Crystal  System  Functional  Remark  Result
H-containing amorphous SiBCN (8 at.% H, simulated as Si$_{28}$B$_{24}$N$_{54}$C$_8$H$_{10}$)  one CO molecule, at rest in the lowest-energy site of one cell, centered 2.75 Å from the nearest atom of the pristine glass, shortest contact C–Si 2.05 Å  r2SCAN+rVV10  the glass is a bond-switching model; bonds of the glass change; for the intact gas, which may also react with the glass; counted from a lower form of the glass  harmonic wavenumber of the guest with the glass held still (highest mode) 2160 cm-1; harmonic wavenumber of the guest with the glass held still (2nd highest mode) 400 cm-1; harmonic wavenumber of the guest with the glass held still (3rd highest mode) 290 cm-1; harmonic wavenumber of the guest with the glass held still (4th highest mode) 240 cm-1; harmonic wavenumber of the guest with the glass held still (5th highest mode) 150 cm-1; harmonic wavenumber of the guest with the glass held still (6th highest mode) 60 cm-1
amorphous porous organosilicate (SiCOH) with a 2:3 molar ratio of methyl groups to silicon (Si$_{27}$C$_{18}$O$_{45}$H$_{54}$ structural model)  one CO molecule, at the transition state in the bottleneck of one simulation cell, centered 3.03 Å from the nearest atom of the unperturbed glass, shortest contact O···H 2.97 Å  r2SCAN+rVV10  the glass is a bond-switching model; the gas only turns or shifts at the saddle; the top is approximate, as no saddle converged  harmonic wavenumber of the guest with the glass held still (highest mode) 2180 cm-1; harmonic wavenumber of the guest with the glass held still (2nd highest mode) 100 cm-1; harmonic wavenumber of the guest with the glass held still (3rd highest mode) 60 cm-1; harmonic wavenumber of the guest with the glass held still (4th highest mode) 40 cm-1
a-C:H (36 at.% H, C$_{96}$H$_{54}$)  one Cl2 molecule, at rest in the lowest-energy site of one cell, centered 1.62 Å from the nearest atom of the pristine glass, shortest contact Cl–H 2.01 Å  r2SCAN+rVV10  the glass is a bond-switching model; for the intact gas, which may also react with the glass  harmonic wavenumber of the guest with the glass held still (highest mode) 390 cm-1; harmonic wavenumber of the guest with the glass held still (2nd highest mode) 330 cm-1; harmonic wavenumber of the guest with the glass held still (3rd highest mode) 170 cm-1; harmonic wavenumber of the guest with the glass held still (4th highest mode) 160 cm-1; harmonic wavenumber of the guest with the glass held still (5th highest mode) 130 cm-1; harmonic wavenumber of the guest with the glass held still (6th highest mode) 60 cm-1
low-density non-crystalline SiO$_2$  one NH3 molecule, at the transition state in the bottleneck of one simulation cell, centered 2.79 Å from the nearest atom of the unperturbed glass, shortest contact H···O 2.28 Å  r2SCAN+rVV10  the glass is a bond-switching model; what the saddle joins is unconfirmed; the top is approximate, as no saddle converged  harmonic wavenumber of the guest with the glass held still (highest mode) 3590 cm-1; harmonic wavenumber of the guest with the glass held still (2nd highest mode) 3590 cm-1; harmonic wavenumber of the guest with the glass held still (3rd highest mode) 3460 cm-1; harmonic wavenumber of the guest with the glass held still (4th highest mode) 1650 cm-1; harmonic wavenumber of the guest with the glass held still (5th highest mode) 1640 cm-1; harmonic wavenumber of the guest with the glass held still (6th highest mode) 1050 cm-1
a-Nb$_2$O$_5$  one Ne atom, transition-state structure in the ring of 5 Nb and 5 O forming one cell's limiting constriction, whose centre lies 2.13 Å from the nearest atom of the undistorted network, shortest contact 2.33 Å from guest Ne to host O  r2SCAN+rVV10  a learned potential made the glass  harmonic wavenumber of the guest with the glass held still (highest mode) 320 cm-1; harmonic wavenumber of the guest with the glass held still (2nd highest mode) 260 cm-1
a-Si$_4$O$_5$N$_2$  one NH3 molecule, at rest in the lowest-energy site of one cell, centered 2.4 Å from the nearest atom of the pristine glass, shortest contact N–Si 2.04 Å  r2SCAN+rVV10  a learned potential made the glass  harmonic wavenumber of the guest with the glass held still (7th highest mode) 770 cm-1; harmonic wavenumber of the guest with the glass held still (8th highest mode) 750 cm-1; harmonic wavenumber of the guest with the glass held still (9th highest mode) 370 cm-1; harmonic wavenumber of the guest with the glass held still (10th highest mode) 310 cm-1; harmonic wavenumber of the guest with the glass held still (11th highest mode) 250 cm-1; harmonic wavenumber of the guest with the glass held still (12th highest mode) 210 cm-1
organosilicate glass (SiCOH) with CH3/Si = 1/3 (Si$_{30}$C$_{10}$O$_{55}$H$_{30}$ model)  one CO2 molecule, at the transition state in the bottleneck of one simulation cell, centered 1.24 Å from the nearest atom of the unperturbed glass, shortest contact C···H 2.37 Å  r2SCAN+rVV10  the glass is a bond-switching model; one of the path's saddles is unconfirmed, so the barrier may be too low  harmonic wavenumber of the guest with the glass held still (7th highest mode) 130 cm-1; harmonic wavenumber of the guest with the glass held still (8th highest mode) 50 cm-1
amorphous Si2N2O  one Ar atom, at one cell's lowest site, centred 2.53 Å from the nearest atom of the undisturbed glass, closest contact Ar to O 2.70 Å, at rest  r2SCAN+rVV10  a learned potential made the glass  harmonic wavenumber of the guest with the glass held still (highest mode) 190 cm-1; harmonic wavenumber of the guest with the glass held still (2nd highest mode) 160 cm-1; harmonic wavenumber of the guest with the glass held still (3rd highest mode) 140 cm-1
H-containing amorphous SiOCN (11 at.% H, simulated as Si$_{40}$O$_{40}$N$_{18}$C$_{10}$H$_{14}$)  one CH4 molecule, in the transition state at the diffusion bottleneck of one model cell, within a ring of 9 silicon, 6 nitrogen and 3 oxygen atoms, centred 1.74 Å from the nearest atom of the undistorted glass, with a closest contact of 1.84 Å between H and H  r2SCAN+rVV10  the glass is a bond-switching model  harmonic wavenumber of the guest with the glass held still (7th highest mode) 1360 cm-1; harmonic wavenumber of the guest with the glass held still (8th highest mode) 1330 cm-1; harmonic wavenumber of the guest with the glass held still (9th highest mode) 1320 cm-1; harmonic wavenumber of the guest with the glass held still (10th highest mode) 570 cm-1; harmonic wavenumber of the guest with the glass held still (11th highest mode) 410 cm-1; harmonic wavenumber of the guest with the glass held still (12th highest mode) 380 cm-1
amorphous Si3N4  one N2 molecule, at one cell's lowest site, centred 2.43 Å from the nearest atom of the undisturbed glass, closest contact N to Si 2.16 Å, at rest  r2SCAN+rVV10  a learned potential made the glass; for the intact gas, which may also react with the glass  harmonic wavenumber of the guest with the glass held still (highest mode) 2410 cm-1; harmonic wavenumber of the guest with the glass held still (2nd highest mode) 370 cm-1; harmonic wavenumber of the guest with the glass held still (3rd highest mode) 290 cm-1; harmonic wavenumber of the guest with the glass held still (4th highest mode) 270 cm-1; harmonic wavenumber of the guest with the glass held still (5th highest mode) 240 cm-1; harmonic wavenumber of the guest with the glass held still (6th highest mode) 200 cm-1
amorphous hydrogenated silicon carbonitride (a-SiCN:H) containing 39 at.% hydrogen (Si$_{36}$N$_{22}$C$_{28}$H$_{54}$ model)  one He atom, at the transition state in the bottleneck of one simulation cell, centered 2.11 Å from the nearest atom of the unperturbed glass, shortest contact He···H 2.24 Å  r2SCAN+rVV10  the glass is a bond-switching model  harmonic wavenumber of the guest with the glass held still (highest mode) 230 cm-1; harmonic wavenumber of the guest with the glass held still (2nd highest mode) 160 cm-1
amorphous Al2O3  one He atom, at one cell's bottleneck, in a ring of 4 Al and 4 O atoms, centred 1.82 Å from the nearest atom of the undisturbed glass, closest contact He to O 1.96 Å, at the transition state  r2SCAN+rVV10  a learned potential made the glass  harmonic wavenumber of the guest with the glass held still (highest mode) 860 cm-1; harmonic wavenumber of the guest with the glass held still (2nd highest mode) 740 cm-1